{"compound": "bare Pd(111) surface", "system": "ordered monolayer of the phosphonic acid C6H7O3P (R-PO(OH)2 → RPO3H* + ½ H2, R = phenyl), Γ = 4.36 molecules nm⁻², 2/cell", "method": "optB88-vdW on rev-vdW-DF2 geometries", "remark": "this kind of calculation missed its lab check; r2SCAN+rVV10's magnetism here may be an artefact; such changes were mostly too negative; noisy by about 0.05 eV; without spin, though the layer may be magnetic", "change in work function on coating [eV]": -1.75}
{"compound": "bare Al(111) surface", "system": "ordered monolayer of the phosphonic acid C11H26NO3P (R-PO(OH)2 → RPO3H* + ½ H2, R = 11-aminoundecyl), Γ = 4.84 molecules nm⁻², 1/cell", "method": "r2SCAN+rVV10 on rev-vdW-DF2 geometries", "remark": "this kind of calculation missed its lab check; such changes were mostly too negative; a thicker slab binds a little more weakly", "change in work function on coating [eV]": -2.34}
{"compound": "bare TiO2(110) in the rutile structure", "system": "ordered monolayer of the alcohol C12H26O (R-OH → RO* + H*, R = dodecyl, H* on a surface anion), Γ = 2.61 molecules nm⁻², 1/cell", "method": "optB88-vdW on rev-vdW-DF2 geometries", "remark": "this kind of calculation missed its lab check; sensitive to the slab's thickness; such changes were mostly too negative", "change in work function on coating (the step in the vacuum level, with no band bending) [eV]": -1.28}
{"compound": "uncovered β-Ga2O3 (010) surface", "system": "ordered monolayer of the carboxylic acid C11H5F17O2 (R-COOH → RCOO* + H*, R = 1H,1H,2H,2H-perfluorodecyl, H* on a surface anion), Γ = 2.91 molecules nm⁻², 2/cell", "method": "BEEF-vdW on rev-vdW-DF2 geometries", "remark": "this kind of calculation missed its lab check; such changes were mostly too negative", "change in work function on coating (the step in the vacuum level, with no band bending) [eV]": 0.03}